Calculated properties

HSE06 on r2SCAN geometries predicts that an O atom (bonded to 2 In, 1 Ga and 1 Zn at 1.91 to 2.32 Å) in amorphous indium gallium zinc oxide with an atomic ratio of In:Ga:Zn = 1:1:2 (defect-free, quenched sample 1) (remark: such values missed their lab check; a learned potential made the glass) has a ¹⁷O quadrupolar coupling constant C_Q of -1.92 MHz. LAK on r2SCAN geometries predicts that an O atom (bonded to 1 In, 1 Ga and 1 Zn; 2.93 Å from the defect) at an O vacancy holding one H (charge +1; as H on metal; the missing O was bonded to 2 In, 1 Ga and 1 Zn; nearest metals In at 2.1 Å, In at 2.3 Å, Ga at 2.3 Å, Zn at 3.0 Å and Zn at 3.4 Å) in amorphous In-Ga-Zn oxide (In:Ga:Zn = 2:1:3) (remark: such values missed their lab check; a learned potential made the glass) has a ¹⁷O quadrupolar coupling constant C_Q of -2.11 MHz. HSE06 on r2SCAN geometries gives an O atom (bonded to 1 In and 2 Ga; 2.67 Å from the defect) at an O vacancy holding one H (charge -1; as H on metal; the missing O was bonded to 2 In and 1 Ga; nearest metals Ga at 1.8 Å, In at 2.2 Å, In at 2.2 Å, Ga at 3.4 Å and In at 3.5 Å) in amorphous In-Ga-Zn oxide (In:Ga:Zn = 2:3:1) (remark: such values missed their lab check; a learned potential made the glass; it may ionize in a larger cell; metals trap two of the electrons, and in HSE06 such forms are almost never as stable as charge +1; includes a lasting rearrangement of the glass) a ¹⁷O quadrupolar coupling constant C_Q of 3.26 MHz. r2SCAN meta-GGA predicts that an O atom (bonded to 1 In, 1 Ga and 1 Zn; 3.29 Å from the defect) at an O vacancy (charge +2; the missing O was bonded to 1 In and 2 Zn; nearest metals In at 2.3 Å, Zn at 2.6 Å, Zn at 2.9 Å, Zn at 2.9 Å and Zn at 3.1 Å) in amorphous indium gallium zinc oxide with an atomic ratio of In:Ga:Zn = 1:3:6 (remark: such values missed their lab check; a learned potential made the glass) has a ¹⁷O quadrupolar coupling constant C_Q of 5.55 MHz and an EFG tensor asymmetry of 0.58. r2SCAN meta-GGA predicts that an O atom (bonded to 2 In and 2 Zn; to 2 In and 1 Zn without the defect; 2.66 Å from the defect) at an O vacancy holding one H (charge -1; as H on metal; the missing O was bonded to 3 In and 1 Zn; nearest metals Ga at 1.6 Å, In at 1.7 Å, In at 2.4 Å, Zn at 3.0 Å and In at 3.6 Å) in amorphous indium gallium zinc oxide with an atomic ratio of In:Ga:Zn = 2:1:1 (remark: such values missed their lab check; a learned potential made the glass; metals trap two of the electrons, and in HSE06 such forms are almost never as stable as charge +1) has a ¹⁷O quadrupolar coupling constant C_Q of -2.99 MHz and an EFG tensor asymmetry of 0.19. LAK on r2SCAN geometries gives an O atom (bonded to 3 Ga and 1 Zn; to 2 Ga and 1 Zn without the defect; 3.69 Å from the defect) at an O vacancy (charge +2; the missing O was bonded to 2 Ga and 2 Zn; nearest metals Ga at 2.5 Å, Zn at 2.6 Å, Zn at 3.0 Å, Ga at 3.1 Å and Zn at 3.1 Å) in amorphous Ga-Zn-O with Ga:Zn = 1:1 (remark: such values missed their lab check; a learned potential made the glass) a ¹⁷O quadrupolar coupling constant C_Q of -4.14 MHz. LAK on r2SCAN geometries predicts that an O atom (bonded to 2 In and 2 Ga; 3.84 Å from the defect) at interstitial H (charge -1; as a hydroxyl; nearest metals Ga at 2.3 Å, In at 2.6 Å, Ga at 2.7 Å, In at 3.0 Å and Ga at 3.5 Å) in amorphous In-Ga oxide (In:Ga = 2:1) (remark: such values missed their lab check; a learned potential made the glass; it may ionize in a larger cell; metals trap two of the electrons, and in HSE06 such forms are almost never as stable as charge +1; includes a lasting rearrangement of the glass) has a ¹⁷O quadrupolar coupling constant C_Q of 0.94 MHz. HSE06 on r2SCAN geometries gives an O atom (bonded to 2 In and 2 Zn; 2.98 Å from the defect) at interstitial H (charge -1; as H on metal; nearest metals In at 1.8 Å, In at 2.0 Å, In at 2.8 Å, In at 3.0 Å and In at 3.4 Å) in amorphous indium gallium zinc oxide with an atomic ratio of In:Ga:Zn = 3:1:2 (remark: such values missed their lab check; a learned potential made the glass; usually not the lowest form at this charge; includes a lasting rearrangement of the glass) a ¹⁷O quadrupolar coupling constant C_Q of -2.70 MHz.